Simulation summary

tetragonal HfTiNbRh [P4mm, No. 99] by r2SCAN -> interband contribution to ε2 at 3 eV 17, interband contribution to ε2 at 5 eV 10
tetragonal FePd6Ga [P4/mmm, No. 123] by r2SCAN -> interband contribution to ε2 at 0.5 eV 62, interband contribution to ε2 at 0.75 eV 60, interband contribution to ε2 at 1 eV 46, interband contribution to ε2 at 1.25 eV 36, interband contribution to ε2 at 1.5 eV 38, interband contribution to ε2 at 2 eV 28
tetragonal Sc2MgMn [P4/mmm, No. 123] by r2SCAN -> interband contribution to ε2 at 0.5 eV 77, interband contribution to ε2 at 0.75 eV 30, interband contribution to ε2 at 1 eV 24, interband contribution to ε2 at 1.25 eV 15, interband contribution to ε2 at 1.5 eV 16, interband contribution to ε2 at 2 eV 12
La2RhIn [Cmcm] by r2SCAN -> interband contribution to ε2 at 3 eV 12, interband contribution to ε2 at 5 eV 8.0
Ca2Pt9Ga6 [P6/mmm] by r2SCAN -> interband contribution to ε2 at 3 eV 7.1, interband contribution to ε2 at 5 eV 4.8
tetragonal Zr3Tc2Cu [P4/mmm, No. 123] by r2SCAN -> interband contribution to ε2 at 0.5 eV 36, interband contribution to ε2 at 0.75 eV 20, interband contribution to ε2 at 1 eV 20, interband contribution to ε2 at 1.25 eV 24, interband contribution to ε2 at 1.5 eV 21, interband contribution to ε2 at 2 eV 20
Y3Zn2 [P4/mbm] by r2SCAN -> interband contribution to ε2 at 3 eV 5.8, interband contribution to ε2 at 5 eV 7.2
tetragonal Sr2Cu4Ge3Si [P-4m2, No. 115] by r2SCAN -> interband contribution to ε2 at 0.5 eV 48, interband contribution to ε2 at 0.75 eV 29, interband contribution to ε2 at 1 eV 19, interband contribution to ε2 at 1.25 eV 21, interband contribution to ε2 at 1.5 eV 16, interband contribution to ε2 at 2 eV 7.9
tetragonal ScMn2B2 [I4/mmm, No. 139] by r2SCAN -> interband contribution to ε2 at 3 eV 16, interband contribution to ε2 at 5 eV 7.5
MoCrGaC [P-6m2] by r2SCAN -> interband contribution to ε2 at 3 eV 16, interband contribution to ε2 at 5 eV 13
monoclinic Hf2Nb2C3 [C2/m, No. 12] by r2SCAN -> interband contribution to ε2 at 0.5 eV 31, interband contribution to ε2 at 0.75 eV 32, interband contribution to ε2 at 1 eV 25, interband contribution to ε2 at 1.25 eV 23, interband contribution to ε2 at 1.5 eV 22, interband contribution to ε2 at 2 eV 16
tetragonal RhRuO4 [I41md, No. 109] by r2SCAN -> interband contribution to ε2 at 0.5 eV 31, interband contribution to ε2 at 0.75 eV 20, interband contribution to ε2 at 1 eV 18, interband contribution to ε2 at 1.25 eV 20, interband contribution to ε2 at 1.5 eV 13, interband contribution to ε2 at 2 eV 7.8
rhombohedral SrCaIrAl [R3m, No. 160] by r²SCAN+rVV10 -> interband contribution to ε2 at 0.5 eV 78, interband contribution to ε2 at 0.75 eV 48, interband contribution to ε2 at 1 eV 16, interband contribution to ε2 at 1.25 eV 8.6, interband contribution to ε2 at 1.5 eV 5.4, interband contribution to ε2 at 2 eV 11
cubic Pd2ZnIn [Fm-3m, No. 225] by r2SCAN -> interband contribution to ε2 at 0.5 eV 12, interband contribution to ε2 at 0.75 eV 3.3, interband contribution to ε2 at 1 eV 1.7, interband contribution to ε2 at 1.25 eV 1.1, interband contribution to ε2 at 1.5 eV 0.93, interband contribution to ε2 at 2 eV 2.5
tetragonal FeRhPd [I4mm, No. 107] by r2SCAN -> interband contribution to ε2 at 0.5 eV 54, interband contribution to ε2 at 0.75 eV 72, interband contribution to ε2 at 1 eV 62, interband contribution to ε2 at 1.25 eV 44, interband contribution to ε2 at 1.5 eV 33, interband contribution to ε2 at 2 eV 25
full-Heusler MnCo2As by r2SCAN -> interband contribution to ε2 at 3 eV 25, interband contribution to ε2 at 5 eV 6.3
tetragonal Ti5MoIr4 [P4/mmm, No. 123] by r2SCAN -> interband contribution to ε2 at 0.5 eV 68, interband contribution to ε2 at 0.75 eV 43, interband contribution to ε2 at 1 eV 37, interband contribution to ε2 at 1.25 eV 34, interband contribution to ε2 at 1.5 eV 28, interband contribution to ε2 at 2 eV 24
monoclinic Ba3Zn8Ga3 [C2/m, No. 12] by r2SCAN -> interband contribution to ε2 at 3 eV 13, interband contribution to ε2 at 5 eV 4.5
tetragonal La3AgGa2 [P4/mmm, No. 123] by r2SCAN -> interband contribution to ε2 at 0.5 eV 27, interband contribution to ε2 at 0.75 eV 33, interband contribution to ε2 at 1 eV 41, interband contribution to ε2 at 1.25 eV 43, interband contribution to ε2 at 1.5 eV 39, interband contribution to ε2 at 2 eV 21
tetragonal CeTiGe [I4/mmm, No. 139] by r2SCAN -> interband contribution to ε2 at 3 eV 13, interband contribution to ε2 at 5 eV 9.0
Hf5MoZn4 [P4/mmm] by r2SCAN -> interband contribution to ε2 at 0.5 eV 64, interband contribution to ε2 at 0.75 eV 40, interband contribution to ε2 at 1 eV 32, interband contribution to ε2 at 1.25 eV 23, interband contribution to ε2 at 1.5 eV 22, interband contribution to ε2 at 2 eV 23
orthorhombic YNi3B [Imma, No. 74] by r2SCAN -> interband contribution to ε2 at 0.5 eV 59, interband contribution to ε2 at 0.75 eV 64, interband contribution to ε2 at 1 eV 51, interband contribution to ε2 at 1.25 eV 38, interband contribution to ε2 at 1.5 eV 30, interband contribution to ε2 at 2 eV 19
cubic Pu3Sb [Pm-3m, No. 221] by r²SCAN+rVV10 -> interband contribution to ε2 at 3 eV 13, interband contribution to ε2 at 5 eV 8.4
Hf6CoSb2 [P-62m] by r2SCAN -> interband contribution to ε2 at 3 eV 14, interband contribution to ε2 at 5 eV 11
rhombohedral Sr3Pt8Sn [R3m, No. 160] by r2SCAN -> interband contribution to ε2 at 0.5 eV 57, interband contribution to ε2 at 0.75 eV 42, interband contribution to ε2 at 1 eV 36, interband contribution to ε2 at 1.25 eV 24, interband contribution to ε2 at 1.5 eV 21, interband contribution to ε2 at 2 eV 25
La2Ni3CuGa4 [P-4m2] by r2SCAN -> interband contribution to ε2 at 3 eV 11, interband contribution to ε2 at 5 eV 7.4
TlMo3Se3 [P63/m] by r²SCAN+rVV10 -> interband contribution to ε2 at 3 eV 16, interband contribution to ε2 at 5 eV 14
orthorhombic YSc2Ga4 [Immm, No. 71] by r2SCAN -> interband contribution to ε2 at 3 eV 9.3, interband contribution to ε2 at 5 eV 11
ScZrRhZn [F-43m] by r2SCAN -> interband contribution to ε2 at 0.5 eV 65, interband contribution to ε2 at 0.75 eV 52, interband contribution to ε2 at 1 eV 52, interband contribution to ε2 at 1.25 eV 25, interband contribution to ε2 at 1.5 eV 15, interband contribution to ε2 at 2 eV 8.4
orthorhombic Sr3Ga3Al2 [Cmcm, No. 63] by r2SCAN -> interband contribution to ε2 at 3 eV 16, interband contribution to ε2 at 5 eV 4.2
trigonal SrCaAl2Si2 [P-3m1, No. 164] by r2SCAN -> interband contribution to ε2 at 0.5 eV 1.5, interband contribution to ε2 at 0.75 eV 7.4, interband contribution to ε2 at 1 eV 18, interband contribution to ε2 at 1.25 eV 11, interband contribution to ε2 at 1.5 eV 4.3, interband contribution to ε2 at 2 eV 4.8
monoclinic Tl2SbSe3 [C2/m, No. 12] by r²SCAN+rVV10 -> interband contribution to ε2 at 3 eV 24, interband contribution to ε2 at 5 eV 4.9